First-principles data

At the r2SCAN level, Y2TiZnAs2O2 (space group P-4m2) shows an electric field gradient (EFG) V<sub>zz</sub> at yttrium nuclei of 6.94 ×10²¹ V/m², an Y quadrupolar asymmetry parameter η<sub>Q</sub> of 0.01, an electric field gradient (EFG) V<sub>zz</sub> at titanium nuclei of -0.43 ×10²¹ V/m², a Ti quadrupolar asymmetry parameter η<sub>Q</sub> of 0.86, a magnitude of C<sub>Q</sub>(Ti) of 2.57 MHz and a position of the highest-frequency peak in the titanium NQR spectrum of 0.506 MHz. According to r2SCAN, strontium gold scandium sulfide (SrAuScS<sub>3</sub>) (space group #62) has an electric field gradient (EFG) V<sub>zz</sub> at strontium nuclei of 3.21 ×10²¹ V/m², a Sr quadrupolar asymmetry parameter η<sub>Q</sub> of 0.23, a magnitude of C<sub>Q</sub>(Sr) of 23.7 MHz, a position of the highest-frequency peak in the strontium NQR spectrum of 3.93 MHz, an electric field gradient (EFG) V<sub>zz</sub> at scandium nuclei of -1.40 ×10²¹ V/m² and a Sc quadrupolar asymmetry parameter η<sub>Q</sub> of 0.83. At the r2SCAN level, lanthanum yttrium iridium germanide (La<sub>2</sub>YIr<sub>4</sub>Ge<sub>3</sub>) (space group #115) shows an electric field gradient (EFG) V<sub>zz</sub> at lanthanum nuclei of 7.67 ×10²¹ V/m², a La quadrupolar asymmetry parameter η<sub>Q</sub> of 0.69, a magnitude of C<sub>Q</sub>(La) of 38.2 MHz, a position of the highest-frequency peak in the lanthanum NQR spectrum of 7.78 MHz, an electric field gradient (EFG) V<sub>zz</sub> at yttrium nuclei of 5.82 ×10²¹ V/m² and an Y quadrupolar asymmetry parameter η<sub>Q</sub> of 0.00. According to r2SCAN, Ba6Pt2S (space group R-3) has an electric field gradient (EFG) V<sub>zz</sub> at barium nuclei of -10.1 ×10²¹ V/m², a Ba quadrupolar asymmetry parameter η<sub>Q</sub> of 0.41, a magnitude of C<sub>Q</sub>(Ba) of 57.6 MHz, a position of the highest-frequency peak in the barium NQR spectrum of 29.6 MHz, an electric field gradient (EFG) V<sub>zz</sub> at sulfur nuclei of -1.38 ×10²¹ V/m² and a S quadrupolar asymmetry parameter η<sub>Q</sub> of 0.00. According to r2SCAN, Y<sub>2</sub>NiPt<sub>3</sub>In<sub>2</sub> intermetallic (space group #156) has an electric field gradient (EFG) V<sub>zz</sub> at nickel nuclei of -4.98 ×10²¹ V/m², a Ni quadrupolar asymmetry parameter η<sub>Q</sub> of 0.00, a magnitude of C<sub>Q</sub>(Ni) of 19.5 MHz and a position of the highest-frequency peak in the nickel NQR spectrum of 9.76 MHz. At the r2SCAN+U level, cesium hexanitrocobaltate(III) (space group #202) shows an electric field gradient (EFG) V<sub>zz</sub> at cobalt nuclei of 0.00 ×10²¹ V/m², an electric field gradient (EFG) V<sub>zz</sub> at nitrogen nuclei of -7.98 ×10²¹ V/m², a N quadrupolar asymmetry parameter η<sub>Q</sub> of 0.29, a magnitude of C<sub>Q</sub>(N) of 3.94 MHz, a position of the highest-frequency peak in the nitrogen NQR spectrum of 3.25 MHz and an electric field gradient (EFG) V<sub>zz</sub> at oxygen nuclei of -20.7 ×10²¹ V/m². At the r2SCAN+rVV10 level, lithium yttrium cadmium chloride (LiYCdCl<sub>6</sub>) (space group #163) shows an electric field gradient (EFG) V<sub>zz</sub> at cadmium nuclei of 0.64 ×10²¹ V/m², a Cd quadrupolar asymmetry parameter η<sub>Q</sub> of 0.00, an electric field gradient (EFG) V<sub>zz</sub> at chlorine nuclei of -7.38 ×10²¹ V/m², a Cl quadrupolar asymmetry parameter η<sub>Q</sub> of 0.62, a magnitude of C<sub>Q</sub>(Cl) of 14.6 MHz and a position of the highest-frequency peak in the chlorine NQR spectrum of 7.74 MHz. At the r2SCAN level, zirconium copper germanide (Zr<sub>3</sub>Cu<sub>4</sub>Ge<sub>4</sub>) (space group #71) shows an electric field gradient (EFG) V<sub>zz</sub> at copper nuclei of -1.56 ×10²¹ V/m², a Cu quadrupolar asymmetry parameter η<sub>Q</sub> of 0.52, a magnitude of C<sub>Q</sub>(Cu) of 8.29 MHz and a position of the highest-frequency peak in the copper NQR spectrum of 4.33 MHz. According to r2SCAN, lanthanum fluoride selenide (space group #194) has an electric field gradient (EFG) V<sub>zz</sub> at fluorine nuclei of -5.06 ×10²¹ V/m² and a F quadrupolar asymmetry parameter η<sub>Q</sub> of 0.00. At the r2SCAN level, pyrochlore calcium pyroantimonate shows an electric field gradient (EFG) V<sub>zz</sub> at calcium nuclei of -8.69 ×10²¹ V/m², a Ca quadrupolar asymmetry parameter η<sub>Q</sub> of 0.00, a magnitude of C<sub>Q</sub>(Ca) of 8.57 MHz, a position of the highest-frequency peak in the calcium NQR spectrum of 1.84 MHz, an electric field gradient (EFG) V<sub>zz</sub> at antimony nuclei of -0.99 ×10²¹ V/m² and a Sb quadrupolar asymmetry parameter η<sub>Q</sub> of 0.00. At the r2SCAN level, nickel gallium nitride (Ni<sub>6</sub>Ga<sub>2</sub>N) (space group #123) shows an electric field gradient (EFG) V<sub>zz</sub> at gallium nuclei of 0.85 ×10²¹ V/m², a Ga quadrupolar asymmetry parameter η<sub>Q</sub> of 0.00, a magnitude of C<sub>Q</sub>(Ga) of 3.53 MHz, a position of the highest-frequency peak in the gallium NQR spectrum of 1.77 MHz, an electric field gradient (EFG) V<sub>zz</sub> at nitrogen nuclei of 1.68 ×10²¹ V/m² and a N quadrupolar asymmetry parameter η<sub>Q</sub> of 0.00. According to r2SCAN+rVV10, K<sub>2</sub>PdAs<sub>2</sub>Se<sub>6</sub> (space group #147) has an electric field gradient (EFG) V<sub>zz</sub> at potassium nuclei of -0.63 ×10²¹ V/m², a K quadrupolar asymmetry parameter η<sub>Q</sub> of 0.00, a magnitude of C<sub>Q</sub>(K) of 0.926 MHz, a position of the highest-frequency peak in the potassium NQR spectrum of 0.463 MHz, an electric field gradient (EFG) V<sub>zz</sub> at arsenic nuclei of -16.3 ×10²¹ V/m² and an As quadrupolar asymmetry parameter η<sub>Q</sub> of 0.00. According to r2SCAN, Y2ScRhAl3Si2 (space group Amm2) has an electric field gradient (EFG) V<sub>zz</sub> at rhodium nuclei of 2.74 ×10²¹ V/m², a Rh quadrupolar asymmetry parameter η<sub>Q</sub> of 0.83, an electric field gradient (EFG) V<sub>zz</sub> at silicon nuclei of -2.92 ×10²¹ V/m² and a Si quadrupolar asymmetry parameter η<sub>Q</sub> of 0.39. At the r2SCAN level, sodium calcium chloride (Na<sub>4</sub>CaCl<sub>6</sub>) (space group #63) shows an electric field gradient (EFG) V<sub>zz</sub> at calcium nuclei of 2.17 ×10²¹ V/m², a Ca quadrupolar asymmetry parameter η<sub>Q</sub> of 0.99, a magnitude of C<sub>Q</sub>(Ca) of 2.14 MHz and a position of the highest-frequency peak in the calcium NQR spectrum of 0.410 MHz. According to r2SCAN, manganese chromium selenide (Mn<sub>4</sub>CrSe<sub>8</sub>) (space group #166) has an electric field gradient (EFG) V<sub>zz</sub> at chromium nuclei of -0.36 ×10²¹ V/m², a Cr quadrupolar asymmetry parameter η<sub>Q</sub> of 0.00, a magnitude of C<sub>Q</sub>(Cr) of 1.29 MHz and a position of the highest-frequency peak in the chromium NQR spectrum of 0.647 MHz. At the r2SCAN level, cerium praseodymium nitride (CePrN<sub>2</sub>) (space group #166) shows an electric field gradient (EFG) V<sub>zz</sub> at nitrogen nuclei of 0.19 ×10²¹ V/m², a N quadrupolar asymmetry parameter η<sub>Q</sub> of 0.00, a magnitude of C<sub>Q</sub>(N) of 0.094 MHz and a position of the highest-frequency peak in the nitrogen NQR spectrum of 0.070 MHz. According to r2SCAN, yttrium aluminum silicide (Y<sub>2</sub>AlSi<sub>2</sub>) (space group #127) has an electric field gradient (EFG) V<sub>zz</sub> at silicon nuclei of -3.35 ×10²¹ V/m² and a Si quadrupolar asymmetry parameter η<sub>Q</sub> of 0.10. According to r2SCAN, La2Pt4Ga3Bi (space group P-4m2) has an electric field gradient (EFG) V<sub>zz</sub> at lanthanum nuclei of 6.66 ×10²¹ V/m², a La quadrupolar asymmetry parameter η<sub>Q</sub> of 0.59, a magnitude of C<sub>Q</sub>(La) of 33.2 MHz, a position of the highest-frequency peak in the lanthanum NQR spectrum of 6.86 MHz, an electric field gradient (EFG) V<sub>zz</sub> at bismuth nuclei of -27.7 ×10²¹ V/m² and a Bi quadrupolar asymmetry parameter η<sub>Q</sub> of 0.00. At the r2SCAN level, YFe<sub>6</sub>Al<sub>6</sub> intermetallic (space group #71) shows an electric field gradient (EFG) V<sub>zz</sub> at yttrium nuclei of -3.28 ×10²¹ V/m² and an Y quadrupolar asymmetry parameter η<sub>Q</sub> of 0.12. At the r2SCAN level, CsEu(BH<sub>4</sub>)<sub>3</sub> (space group #18) shows an electric field gradient (EFG) V<sub>zz</sub> at cesium nuclei of 2.80 ×10²¹ V/m², a Cs quadrupolar asymmetry parameter η<sub>Q</sub> of 0.60, a magnitude of C<sub>Q</sub>(Cs) of 0.232 MHz, a position of the highest-frequency peak in the cesium NQR spectrum of 0.048 MHz, an electric field gradient (EFG) V<sub>zz</sub> at europium nuclei of 2.34 ×10²¹ V/m² and a Eu quadrupolar asymmetry parameter η<sub>Q</sub> of 0.44. According to r2SCAN, Sc4Co3In (space group P4/mmm) has an electric field gradient (EFG) V<sub>zz</sub> at indium nuclei of -7.79 ×10²¹ V/m², an In quadrupolar asymmetry parameter η<sub>Q</sub> of 0.00, a magnitude of C<sub>Q</sub>(In) of 145 MHz and a position of the highest-frequency peak in the indium NQR spectrum of 24.2 MHz. At the r2SCAN level, K<sub>2</sub>UGeO<sub>6</sub> (space group #84) shows an electric field gradient (EFG) V<sub>zz</sub> at uranium nuclei of 83.1 ×10²¹ V/m², a U quadrupolar asymmetry parameter η<sub>Q</sub> of 0.56, an electric field gradient (EFG) V<sub>zz</sub> at germanium nuclei of 3.25 ×10²¹ V/m², a Ge quadrupolar asymmetry parameter η<sub>Q</sub> of 0.00, a magnitude of C<sub>Q</sub>(Ge) of 15.4 MHz and a position of the highest-frequency peak in the germanium NQR spectrum of 2.57 MHz. At the r2SCAN level, BaZnBe<sub>2</sub>(BO<sub>3</sub>)<sub>2</sub>F<sub>2</sub> (space group #147) shows an electric field gradient (EFG) V<sub>zz</sub> at barium nuclei of 7.94 ×10²¹ V/m², a Ba quadrupolar asymmetry parameter η<sub>Q</sub> of 0.00, a magnitude of C<sub>Q</sub>(Ba) of 45.3 MHz, a position of the highest-frequency peak in the barium NQR spectrum of 22.7 MHz, an electric field gradient (EFG) V<sub>zz</sub> at zinc nuclei of -2.42 ×10²¹ V/m² and a Zn quadrupolar asymmetry parameter η<sub>Q</sub> of 0.00. According to r2SCAN+rVV10, sodium technetium bromide (Na<sub>2</sub>TcBr<sub>6</sub>) (space group #14) has an electric field gradient (EFG) V<sub>zz</sub> at sodium nuclei of 0.34 ×10²¹ V/m², a Na quadrupolar asymmetry parameter η<sub>Q</sub> of 0.86, a magnitude of C<sub>Q</sub>(Na) of 0.854 MHz, a position of the highest-frequency peak in the sodium NQR spectrum of 0.477 MHz, an electric field gradient (EFG) V<sub>zz</sub> at technetium nuclei of 0.79 ×10²¹ V/m² and a Tc quadrupolar asymmetry parameter η<sub>Q</sub> of 0.44. At the r2SCAN+rVV10 level, rubidium silver yttrium bromide (RbAgYBr<sub>5</sub>) (space group #15) shows an electric field gradient (EFG) V<sub>zz</sub> at rubidium nuclei of -3.46 ×10²¹ V/m², a Rb quadrupolar asymmetry parameter η<sub>Q</sub> of 0.82, a magnitude of C<sub>Q</sub>(Rb) of 11.2 MHz, a position of the highest-frequency peak in the rubidium NQR spectrum of 6.18 MHz, an electric field gradient (EFG) V<sub>zz</sub> at silver nuclei of -3.55 ×10²¹ V/m² and an Ag quadrupolar asymmetry parameter η<sub>Q</sub> of 0.87. At the r2SCAN level, Mg2In3CrS8 (space group R-3m) shows an electric field gradient (EFG) V<sub>zz</sub> at magnesium nuclei of 0.171 ×10²¹ V/m², a Mg quadrupolar asymmetry parameter η<sub>Q</sub> of 0.00, a magnitude of C<sub>Q</sub>(Mg) of 0.823 MHz, a position of the highest-frequency peak in the magnesium NQR spectrum of 0.247 MHz, an electric field gradient (EFG) V<sub>zz</sub> at indium nuclei of 2.42 ×10²¹ V/m² and an In quadrupolar asymmetry parameter η<sub>Q</sub> of 0.67. At the r2SCAN+rVV10 level, AgICl<sub>2</sub> (space group #12) shows an electric field gradient (EFG) V<sub>zz</sub> at silver nuclei of 3.90 ×10²¹ V/m², an Ag quadrupolar asymmetry parameter η<sub>Q</sub> of 0.60, an electric field gradient (EFG) V<sub>zz</sub> at iodine nuclei of 191 ×10²¹ V/m², an I quadrupolar asymmetry parameter η<sub>Q</sub> of 0.02, a magnitude of C<sub>Q</sub>(I) of 3169 MHz and a position of the highest-frequency peak in the iodine NQR spectrum of 951 MHz. According to r2SCAN, zirconium tin sulfide (ZrSnS<sub>2</sub>) (space group #194) has an electric field gradient (EFG) V<sub>zz</sub> at sulfur nuclei of 2.96 ×10²¹ V/m², a S quadrupolar asymmetry parameter η<sub>Q</sub> of 0.00, a magnitude of C<sub>Q</sub>(S) of 4.97 MHz and a position of the highest-frequency peak in the sulfur NQR spectrum of 2.48 MHz. At the r2SCAN+U level, Sc2V3O8 (space group P-1) shows an electric field gradient (EFG) V<sub>zz</sub> at scandium nuclei of -3.43 ×10²¹ V/m², a Sc quadrupolar asymmetry parameter η<sub>Q</sub> of 0.26, a magnitude of C<sub>Q</sub>(Sc) of 18.2 MHz and a position of the highest-frequency peak in the scandium NQR spectrum of 3.88 MHz. According to r2SCAN+U+rVV10, cesium sodium chromium bromide (Cs<sub>2</sub>NaCrBr<sub>6</sub>) (space group #164) has an electric field gradient (EFG) V<sub>zz</sub> at bromine nuclei of 25.1 ×10²¹ V/m², a Br quadrupolar asymmetry parameter η<sub>Q</sub> of 0.12, a magnitude of C<sub>Q</sub>(Br) of 187 MHz and a position of the highest-frequency peak in the bromine NQR spectrum of 93.9 MHz. At the r2SCAN+rVV10 level, C<sub>15</sub>H<sub>10</sub>ClNO<sub>4</sub>S (space group #2) shows an electric field gradient (EFG) V<sub>zz</sub> at nitrogen nuclei of -10.8 ×10²¹ V/m², a N quadrupolar asymmetry parameter η<sub>Q</sub> of 0.29, a magnitude of C<sub>Q</sub>(N) of 5.31 MHz, a position of the highest-frequency peak in the nitrogen NQR spectrum of 4.37 MHz, an electric field gradient (EFG) V<sub>zz</sub> at sulfur nuclei of 4.37 ×10²¹ V/m² and a S quadrupolar asymmetry parameter η<sub>Q</sub> of 0.26. At the r2SCAN level, Cr2IrN (space group R3m) shows an electric field gradient (EFG) V<sub>zz</sub> at nitrogen nuclei of -0.29 ×10²¹ V/m², a N quadrupolar asymmetry parameter η<sub>Q</sub> of 0.99, a magnitude of C<sub>Q</sub>(N) of 0.141 MHz and a position of the highest-frequency peak in the nitrogen NQR spectrum of 0.141 MHz.